Computed values

Hf at the bcc Mo Σ13 (431)[-111] symmetric tilt boundary (area per solute atom of 1.01 nm²) was studied in r2SCAN meta-GGA (remark: this method missed its lab check), where its segregation energy at the most stable site, relative to a substitutional site in bulk Mo (negative = favorable segregation) equals -0.74 eV.
The scandium–fluorine complex (ScZr–FO) in baddeleyite (zirconium(IV) oxide) (charge +1, spin 1/2, on the O site with 3 Zr at a mean 2.09 Å, about C1 symmetry, nucleus: Sc with 6 O at 2.08 to 2.22 Å and 1 F at 2.19 Å, part of the defect, 2.16 Å from the atom with the most spin) was studied in HSE06 hybrid DFT, where its net spin within the atom's Voronoi cell equals -0.006 electrons, its local s-channel spin population (PAW-sphere projection) equals -0.001 electrons, its net p-electron spin within the atom's projector augmented-wave sphere equals -0.002 electrons and its d contribution to the site's PAW-sphere spin magnetisation equals -0.007 electrons.
Within r²SCAN molecular dynamics, a recoiling B atom in BN in F-43m (bonded to 4 N, 184-atom cell at 0 K, kicked along [-1 0.15 0.55], 46° from pointing at a bonded neighbour, on a line that passes 0.7 Å from the N atom 2.9 Å ahead, one trajectory after a recoil of 97.2 eV) is found to have an E_pot(t = 2.17 fs) − E_pot(perfect crystal) of 9.15 eV, an E_pot(t = 3.01 fs) − E_pot(perfect crystal) of 12.73 eV, an E_pot(t = 4.45 fs) − E_pot(perfect crystal) of 21.77 eV, an E_pot(t = 7.01 fs) − E_pot(perfect crystal) of 50.52 eV, an E_pot(t = 10.07 fs) − E_pot(perfect crystal) of 29.90 eV and an E_pot(t = 15.35 fs) − E_pot(perfect crystal) of 47.93 eV.
Within transition-state theory on PBEsol with r²SCAN+rVV10's prefactor, a single W adatom on Cu(100) with Pd in a quarter of its top layer (remark: not checked against measurements; functionals disagree on its spin; the added element's arrangement is assumed) is found to have a single-path hopping rate in the most favourable direction at 25 °C of 0.00011 s⁻¹, a single-path hopping rate in the most favourable direction at 100 °C of 0.22 s⁻¹, a single-path hopping rate in the most favourable direction at 250 °C of 1300 s⁻¹ and a single-path hopping rate in the most favourable direction at 400 °C of 160000 s⁻¹.
Within rev-vdW-DF2, the band of the rock of GeH2 bonded to Ge (mixed with the rock of GeH2 bonded to two Ge; one mode per cell) at the reacting site after the step Ge2H6(g) → Ge2H5* + H* (at neighbouring atoms of two dimers in one row (bare Si and bare Ge)) on adsorbate-free Si(001)-(2x1) (cell covering 2.4 square nanometres) (remark: not checked against measurements; the product may have lower forms) is found to have an IR intensity per cell from the dynamic dipole normal to the surface of 0.0 km/mol.
The reaction O-H* + O-SiMe(OMe)2* → (O)2SiMe(OMe)* + MeOH (later ligand exchange; following O-H* + SiMe(OMe)3 → O-SiMe(OMe)2* + MeOH; the grafted Si is bonded to one O of the surface) on amorphous SiO2 with 4.1 OH per nm² (1.45 nm² cell) was studied in RPBE//r²SCAN+rVV10 (remark: not checked against measurements; one patch of a glass that a learned potential made), where its reaction energy ΔE with the products at infinite separation equals 0.29 eV, its surface reaction energy before desorption of the gaseous product equals 0.19 eV and its desorption energy of the gas-phase product equals 0.10 eV.
Within B3LYP-D4/C-PCM, the second transition state of the Si-N bond-breaking wet-etch reaction between aqueous HF and Si(NH2)3-NH2 (SiN_x cluster model) (1 further explicit water, etchant at 1 mol/L, associative path; at this point: Si-N breaks) is found to have a distance between the central Si and the leaving N of 2.698 Å and a magnitude of the imaginary vibrational frequency of 138 cm^-1.
Within DFT (PBEsol), diffusion of Cl along the Cu(111)–α-quartz SiO2(0001) coincidence boundary, SiO2 being O-terminated (4:1 surface unit cells, twist angle 0°, in-plane strain in SiO2 of 2.8% and 2.8%) (remark: the same calculation in r2SCAN missed its lab check; an idealized interface) is found to have a migration barrier of the Cl_Cu–V_Cu complex in the [-101] direction of 1.67 eV and a migration barrier of the Cl_Cu–V_Cu complex in the [1-21] direction of 1.67 eV.
the gas-phase abstraction Ti(N(CH3)2)2Cl2 + CH3 → Ti(N(CH3)2)2Cl + CH3Cl was studied in r²SCAN-D4//ωB97X-D3(BJ) (remark: the same calculation in ωB97M-V missed its lab check on transition metals' reaction enthalpies), where its molar reaction enthalpy ΔrH at T = 298 K equals 122.3 kJ/mol.
Within r²SCAN with a full core hole, an O atom (neighbours Ga at 1.89 Å (which has 4 O), Zn at 2.00 Å (2 O), Zn at 2.13 Å (4 O), In at 2.21 Å (5 O); 2.5 Å from the defect) at an O vacancy (charge 0; the missing O was bonded to 2 In and 1 Zn; nearest metals Zn at 1.6 Å, In at 1.9 Å, In at 2.5 Å, Ga at 3.0 Å and Ga at 3.5 Å) in amorphous InGaZnO4 with a low mass density of 4.75 g cm⁻³ (remark: such values missed their lab check; a learned potential made the glass) is found to have an O K-edge absorption onset shift relative to the same atom without the defect of -0.49 eV and an O K-edge NEXAFS centroid shift referenced to the same atom without the defect of -0.04 eV.
Within r²SCAN+rVV10 on rev-vdW-DF2 geometries, an ordered monolayer of the amine C8H19N (R-NH2 → RNH2*, R = octyl) on bare NiAl(110) (3.46 molecules per nm², 2 per cell) (remark: this kind of calculation missed its lab check; such changes were mostly too negative) is found to have a work function difference (coated minus uncoated) of -2.62 eV.
gaseous CrH2 (name: chromium dihydride) was studied in binary-encounter-Bethe (BEB) theory on G0W0 levels//ωB97X-D3(BJ) (remark: not checked against measurements), where its total electron-impact ionization cross section at 70 eV equals 5.48 Å², its total electron-impact ionization cross section at 100 eV equals 5.37 Å², its total electron-impact ionization cross section at 200 eV equals 4.45 Å², its total electron-impact ionization cross section at 500 eV equals 2.77 Å² and its total electron-impact ionization cross section at 1000 eV equals 1.73 Å².
Within r2SCAN meta-GGA, SiC in P63mc (6H polytype, in shear on (0001) along [1-100], other stresses relaxed) (remark: this method missed its lab check) is found to have a ratio of ideal shear strength to shear modulus of 0.187.
Arsenic at an interstitial site (As_{i}) in wurtzite aluminium nitride (neutral charge state, 1 unpaired electron, defect concentration 1 × 10²⁰ cm⁻³) was studied in HSE06 (partly with r²SCAN force constants) + T-matrix and Boltzmann transport (remark: the same calculation in r2SCAN missed its lab check; leaves out scattering by the defect's spin or reorientation), where its mean phonon-defect scattering rate at 2 THz (force-constant perturbation only) equals 1.1 ns⁻¹, its mean phonon-defect scattering rate at 3 THz (force-constant perturbation only) equals 7.1 ns⁻¹, its mean phonon-defect scattering rate at 4 THz (force-constant perturbation only) equals 39 ns⁻¹, its mean phonon-defect scattering rate at 6 THz (force-constant perturbation only) equals 200 ns⁻¹, its mean phonon-defect scattering rate at 8 THz (force-constant perturbation only) equals 180 ns⁻¹ and its mean phonon-defect scattering rate at 12 THz (force-constant perturbation only) equals 180 ns⁻¹.
Within HSE06 hybrid DFT, iron at a substitutional site (FeC) in cubic diamond (carbon) (charge +1, spin 1/2, about D2d symmetry, nucleus: C with 4 C at 1.51 to 1.55 Å, 2.54 Å from the atom with the most spin, mean of 4 alike) is found to have an A_iso(¹³C) of 19.4 MHz, an anisotropic ¹³C HFC A_aniso (A∥ = A_iso + 2A_aniso) of 2.65 MHz, a net spin within the atom's Voronoi cell of 0.014 electrons, a local s-channel spin population (PAW-sphere projection) of 0.003 electrons and a net p-electron spin within the atom's projector augmented-wave sphere of 0.010 electrons.
Within r2SCAN meta-GGA, PdCu in Pm-3m ((110)[1-11] shear loading, all other σij = 0) (remark: past the first instability in r2SCAN) is found to have an effective elastic constant of the slowest sound wave at shear strain γ = 7% of 7.1 GPa and an effective elastic constant of the slowest sound wave at shear strain γ = 8.8% of 5.8 GPa.
N2O adsorbed on Ir(111) precovered with 1.9 hfac per nm² (1.61 nm² cell, hfac: hexafluoroacetylacetonate) was studied in optB88-vdW//rev-vdW-DF2 (remark: the same calculation in rev-vdW-DF2 missed its lab check on clean surfaces), where its ΔE_ads (negative for stable adsorption) equals -0.47 eV.
The reaction Si-O + HCl → Si-Cl + H-O of one molecule with one Si-O bond in B- and P-doped silica glass with B:P:Si = 3:2:14 (simulated as Si28B6P4O75) (in the reactant complex for cleavage of one typical Si–O bond (length 1.6 Å, Si–O–Si angle 138°, Si center bound to 4 O, departing O to 2 Si)) was studied in r²SCAN+rVV10 (remark: the glass is a bond-switching model), where its partial charge of the attacked silicon from Bader analysis equals 3.26 e, its net atomic charge of the leaving O from Bader analysis equals -1.63 e, its atoms-in-molecules (AIM) net charge of the molecule's chlorine equals -0.36 e and its Bader effective charge of the H atom that undergoes transfer equals 0.36 e.
A rhenium substitutional on aluminum (ReAl) in alpha-aluminum(III) oxide (charge +2, spin 1, about C1 symmetry, nucleus: Al with 6 O at 1.84 to 1.96 Å, 3.33 Å from the atom with the most spin, the higher in axial coupling's size of 2 such) was studied in PBEsol on HSE06 geometries (remark: the isotropic part lacks core polarization), where its a_iso(²⁷Al) equals 11.4 MHz and its ²⁷Al anisotropic hyperfine constant b (A∥ = a + 2b) equals 1.21 MHz.
Within PBEsol ΔSCF on r²SCAN geometries, interstitial Ti in monoclinic HfO2 in P21/c (charge 0, atom: O with 1 Ti at 2.06 Å and 3 Hf at 2.09 to 2.16 Å, 2.1 Å from the defect) (remark: such values missed their lab check; the ground state's spin is unsure) is found to have an oxygen 1s core-electron binding energy minus its value at the same site in the defect-free lattice of 0.44 eV and an O 1s binding energy minus its site-averaged value in the defect-free lattice of 0.20 eV.
Within r²SCAN on HSE06 geometries, N on O's site next to Na on Mg's site in MgO in Fm-3m (charge +1, spin 1/2, about Cs symmetry, nucleus: O with 6 Mg at 2.09 to 2.15 Å, 2.71 Å from the atom with the most spin, mean of 2 alike) (remark: this charge is never the stable one) is found to have a net spin within the atom's Voronoi cell of 0.029 electrons.
Within rev-vdW-DF2//r²SCAN+rVV10, the etch step *RhBr2 + *Br → RhBr3(g) (the Rh is an adatom, and takes Br from the terrace) on Rh(111) whose terrace holds 4.0 Br atoms per nm² (simulation cell with a 0.99 nm² cross-section parallel to the surface) (remark: not checked against measurements; a higher saddle may lie on the way; its electronic state is in doubt; r2SCAN+rVV10's magnetism here may be an artefact; the saddle may be that of another motion) is found to have an Ea of 0.21 eV and an Ea,rev (from the adsorbed products) of 0.26 eV.
H trapped at a vacancy of Si in MoSi2 in I4/mmm (H next to 1 Mo and 4 Si, including the vacancy's formation, H taken from H2 gas, removed Si referred to the pure element) was studied in PBEsol on rescaled r²SCAN geometries (remark: not checked against measurements; vacancy energies converge slowly with the cell's size in this crystal), where its solution energy E_sol excluding zero-point energy equals 2.07 eV and its ΔE_sol (with r2SCAN ZPE correction) equals 2.09 eV.
Within PBE0-D3(BJ)/SMD//B3LYP-D4, rupture of the silicon–oxygen bond of the low-k organosilicate model compound Si(CH3)F2-OSiH3 by the F⁻ anion in an aqueous medium (plus 3 explicit H2O, etchant conc. 1 M, proceeding associatively) (remark: this method missed its lab check; the change with temperature is unreliable; rough, as its top isn't a saddle) is found to have a per-bond log10 TST rate (rate in s⁻¹) for 1 M etchant at T = 80 °C of 0.1.